[r2SCAN+rVV10] Na-Ba-Sr-Pt compound NaBaSrPt [P3m1, #156]: cell volume per atom = 42.0 Å^3/atom